Formula; Case; Functional; Remark; Bader charge of the molecule [e]; Bond length in the molecule [Å]; Largest displacement of an atom of the glass [Å]; Strain energy of the glass [eV]
amorphous GeSe2; one CO molecule, at one cell's bottleneck, centred 1.98 Å from the nearest atom of the undisturbed glass, closest contact O to Se 2.93 Å, at the transition state; r²SCAN+rVV10; a learned potential made the glass; -0.11; 1.144; 1.11; 0.47